Calculated properties

Q: What does r²SCAN+rVV10 give for a (1 0 0) slab of orthorhombic TiSi (Cmmm) (9.0 Å thick layer)?
A: The WF is 3.98 eV.

Q: What does MS-B86bl give for a (100) film of CaMg2Cu4 (about 13 Å thick (on the ordered crystal's own axes), with Ag for the outermost Cu)?
A: The WF is 3.73 eV.

Q: What does PBEsol give for the (10-11) surface of ZrCr6Ge6 (P6/mmm) (11.5 Å film)?
A: The WF is 4.64 eV.

Task: estimate the PBEsol result for a film with its surfaces parallel to the (110) planes of Zn2Ag8Sc (~8 Å thick, indexed on the ordered crystal's axes, outermost Ag replaced by Cd).
Answer: WF 4.23 eV

Task: estimate the HSE06 result for the (10-10) surface of In2GaAs2Sb (P-3m1) (3.4 Å film).
Answer: WF 4.38 eV

Q: What does r2SCAN give for the (100) surface of Cs2NiPo2 (Immm) (7.9 Å film)?
A: The WF is 1.96 eV.

Task: estimate the HISS+SOC result for a film with its surfaces parallel to the (001) planes of InAu (~13 Å thick, outermost In replaced by Pd).
Answer: WF 4.62 eV

Task: estimate the HSEsol result for a film with its surfaces parallel to the (100) planes of In2Te (approximately 9 Å thick) (remark: doubtful).
Answer: WF 4.21 eV

Q: What does HSE06 give for a (100) film of Y4Ru3Ni (about 7 Å thick ({110} on the underlying cubic axes))?
A: The WF is 3.72 eV.

Task: estimate the rVV10 result for a two-dimensional crystal of rhombohedral Ti2PSe2 (R-3m) (3 ML).
Answer: WF 5.47 eV

Task: estimate the optPBE-vdW result for a (0 1 0) slab of orthorhombic Pd3PtMg2 (Cmmm) (18.2 Å thick layer).
Answer: WF 4.60 eV

Q: What does WC give for the (100) surface of Sc4AsS3 (I4/mmm) (5.2 Å film)?
A: The WF is 3.22 eV.

Q: What does BEEF-vdW give for a (0 1 0) slab of orthorhombic CuPt5 (Cmmm) (17.4 Å thick layer)?
A: The WF is 5.82 eV.

Task: estimate the BEEF-vdW result for a two-dimensional crystal of trigonal NiSe (P-3m1) (4 ML).
Answer: WF 5.01 eV

Q: What does r2SCAN give for a (1 1 0) slab of tetragonal InIrY2 (P4/mmm) (7.3 Å thick layer)?
A: The WF is 3.58 eV.

Q: What does PBEsol give for a (1 1 0) slab of tetragonal RhTa2Zr2 (I4/mmm) (7.0 Å thick layer)?
A: The WF is 4.26 eV.

Q: What does LDA give for a film with its surfaces parallel to the (10-10) planes of Sn2Ca (~12 Å thick, outermost Sn replaced by Ga)?
A: The WF is 4.21 eV.

Task: estimate the HSE06 result for a film with its surfaces parallel to the (001) planes of Ga2Ir4SrGe4 (~9 Å thick, indexed on the ordered crystal's axes) (remark: doubtful: this k-mesh is coarse for a metal).
Answer: WF 4.97 eV

Q: What does r2SCAN give for a (10-10) slab of rhombohedral GaCu2RuSc4 (R-3m) (3.9 Å thick layer)?
A: The WF is 3.10 eV.

Task: estimate the PBEsol result for a (0 1 0) slab of monoclinic AlGaAsSb (Cm) (5.3 Å thick layer).
Answer: WF 4.33 eV

Q: What does HISS give for a (0 1 0) slab of monoclinic Al5Cu4Co (C2/m) (8.0 Å thick layer)?
A: The WF is 4.76 eV.

Task: estimate the LDA result for a (1 0 0) slab of orthorhombic WZrSi (Pnma) (10.4 Å thick layer).
Answer: WF 3.48 eV

Task: estimate the r2SCAN result for a (100) film of W2RuNi (about 8 Å thick ({110} on the underlying tetragonal axes), with Rh for the outermost Ni).
Answer: WF 4.77 eV

Task: estimate the r2SCAN result for a (1 0 1) slab of tetragonal Ti2HfSi2 (P4/mbm) (6.0 Å thick layer).
Answer: WF 3.57 eV